Calculated properties

(2×1)-reconstructed Si(100) surface with each dimer atom capped by a single F, etch step (*Si)2CF2 + HF(g) → (*Si)CHF2 + *SiF (HF breaking the C-Si back bond; once the site has reacted with 1 F2; C in place of the reacting Si atom), 1.18 nm² supercell | rev-vdW-DF2//r2SCAN+rVV10 (remark: not checked against measurements) | reaction energy (from the separated reactants to the product, at the best site found) -1.13 eV
AlF3 adsorbed on Al-terminated Ni2Al3(10-11) | optB88-vdW//rev-vdW-DF2 (remark: the same calculation in rev-vdW-DF2 missed its lab check on binding energies) | harmonic free energy of adsorption at 10 Pa (200 °C) -1.42 eV | harmonic free energy of adsorption at 10 Pa (300 °C) -1.17 eV | harmonic free energy of adsorption at 10 Pa (400 °C) -0.92 eV
monoclinic HfO2 (space group P21/c), Sc on Hf's site next to W on Hf's site, charge +2, spin 1/2, about C1 symmetry, nucleus: Sc with 7 O at 2.09 to 2.30 Å, part of the defect, 2.18 Å from the atom with the most spin | DD-PBE0 on HSE06 geometries (remark: not checked against measurements; the sign means little, as η is near 1) | quadrupole coupling eQVzz/h of ⁴⁵Sc 9.59 MHz
nickel monosilicide (space group Pnma), interstitial Cd diffusion, lattice parameters b < a < c | r²SCAN | magnetic moment of Cd (at the transition state) 0 μB | relaxation volume (at the transition state) 25.5 Å³ | shortest Cd-Ni distance (at the transition state) 2.41 Å | shortest Cd-Si distance (at the transition state) 2.56 Å
pentatitanium trisilicide (space group P63/mcm), Ge-on-Si substitution (GeSi), element-rich limits at μ_i = μ_i(pure element) or where a vacancy formation energy reaches zero, other compounds neglected | r²SCAN (remark: not checked against measurements) | solution energy (Ti-rich, Ge from bulk Ge) -2.03 eV | solution energy (Si-rich, Ge from bulk Ge) 0.15 eV
the second transition state in the aqueous oxidation of the Ga-P bond of Ga(OH)2(H2O)-PH2 (a cluster model of GaP) by HO2⁻, 3 further explicit waters, etchant at 1 mol/L, multistep oxidation; at this point: Ga-P breaks and 2 H transfers | B3LYP-D4/C-PCM | Ga-P distance (bond to the leaving group) 2.645 Å | magnitude of the imaginary frequency 1159 cm-1
amorphous Ga-Zn oxide (Ga:Zn = 5:1), O atom (bonded to 2 Ga; 3.14 Å from the defect) at an O vacancy holding one H (charge -1; as H on metal; the missing O was bonded to 3 Ga; nearest metals Ga at 1.6 Å, Ga at 1.7 Å, Ga at 2.1 Å, Ga at 3.2 Å and Ga at 3.6 Å) | HSE06 on r2SCAN geometries (remark: such values missed their lab check; a learned potential made the glass; metals trap two of the electrons) | quadrupole coupling C_Q of ¹⁷O 5.65 MHz
HfO2:Ce (Pca2₁, Ce on 12.5% of cation sites), uniform switching with polar-spacer interchange, (001) film, ε_biax = -2%, one quasirandom Hf28Ce4O64 cell | r2SCAN+rVV10 (remark: not checked against measurements) | switching barrier 61.5 meV per formula unit | energy of the reversed state relative to the start, with the dopants left in place 8.2 meV per formula unit | spontaneous polarization (half the charge switched along c) 54.0 μC/cm²
α-cristobalite SiO2(101) slab with 4.9 single Si–OH groups per square nanometer of surface, reaction Si-O-H* + GaMe3 → Si-O-GaMe2* + CH4 (next cycle's ligand exchange; following O-H* + SiCl4 → O-SiCl3* + HCl and then O-SiCl3* + H2O → O-SiCl2(OH)* + HCl and then O-SiCl2(OH)* + H2O → O-SiCl(OH)2* + HCl and then O-SiCl(OH)2* + H2O → O-Si(OH)3* + HCl; the grafted Si is bonded to one O of the surface), 1.63 nm² surface cell | transition-state theory on HSE06-D3(BJ)//r2SCAN+rVV10 with a CCSD(T) cluster correction (remark: r2SCAN+rVV10 missed its lab check on barriers) | log10 of the rate constant of crossing the barrier in s⁻¹ (from the adsorbed state, 300 °C) 5.4 | log10 of the rate constant of crossing the barrier in s⁻¹ (from the adsorbed state, 400 °C) 6.5
S on O's site near the interface of amorphous HfO2 on monolayer MoS2, 0.9 Å into the amorphous HfO2 from interface 2, at a site bonded to 3 Hf | HISS (remark: one site in one model; a nearby site is lower; a lower state of another sort isn't counted; includes a wider rearrangement of the stack; not converged with the cell's size; the same calculation in HSE06 missed its lab check) | effective correlation energy U (charge +3) -1.37 eV | effective correlation energy U (charge +2) 2.10 eV
gas-phase dissociative electron attachment e⁻ + La(vinyl)3 → La(vinyl)2⁻ + C2H3 | PBE0-D3(BJ)//ωB97X-D3(BJ) (remark: not checked against measurements) | thermochemical threshold energy at 0 K 2.68 eV
zirconium carbide (space group Fm-3m), Rh solute, element-rich limits at μ_i = μ_i(pure element) or where a vacancy formation energy reaches zero, other compounds neglected | PBEsol on r2SCAN geometries (remark: the same calculation in r2SCAN missed its lab check) | equilibrium activation energy of diffusion by C vacancies, from its most stable site (Zr-rich) 2.22 eV | equilibrium activation energy of diffusion by C vacancies, from its most stable site (C-rich) 4.98 eV
Ru segregant at the Σ3 (111)[1-10] STGB in bcc W, W substitutional site, 2.9 Å off the boundary plane, 1 solute/0.70 nm² | r²SCAN (remark: this method missed its lab check) | segregation energy from a substitutional site in bulk W (negative if bound) -0.34 eV
Ge dangling bond (backed by two Ge and one Si) with added OH near the interface of SiO2 on relaxed Si0.25Ge0.75(001), 0.5 Å deep in Si0.25Ge0.75, measured from interface 2 | HISS (remark: one site in one model; shallow levels aren't counted; a lower structure may be missing) | stable charge across the gap of Si0.25Ge0.75 0.00 e
(2×1) Si0.5Ge0.5(100) with one fluorine atom chemisorbed on each atom of the surface dimers, etch step (*Ge)(*Si)GeF2 + HF(g) → (*Ge)GeF3 + *SiH (HF breaking the Ge-Si back bond; once the site has reacted with 1 F2), at the Ge that loses its 2.40 Å bond, starting from F at 1.72 and 1.78 Å, Si at 2.40 Å and Ge at 2.43 Å, 1.22 nm² surface cell | r2SCAN+rVV10 (remark: one random arrangement of the alloy) | change in the cell's outward dipole (at the transition state, from the surface before the step) -0.03 e Å | Hirshfeld charge of the reacting Si atom (at the transition state) -0.04 e | Hirshfeld charge of the reacting Ge atom (at the transition state) 0.44 e | Hirshfeld charge of the reacting F atom (at the transition state) -0.10 e | Hirshfeld charge of the reacting H atom (at the transition state) 0.05 e | change in the cell's outward dipole (with the products adsorbed, from the surface before the step) -0.05 e Å
Nb4N3 (space group I4/mmm), Na-on-Nb substitution (NaNb), most favorable crystallographically distinct site, rich conditions limited only by the pure elements or spontaneous vacancies, no other intermetallics or compounds included | RPBE on r2SCAN geometries (remark: not checked against measurements) | solution energy (Nb-rich, Na from bulk Na) 1.41 eV | solution energy (N-rich, Na from bulk Na) 0.04 eV